Calculated properties

SOGGA run on Ga2Al6N6AsP in Cm, no. 8, ε = +3% along [100], all other strain components zero finished: elastic strain energy = 9.668 meV/atom, uniaxial normal stress (compression negative) = 7.981 GPa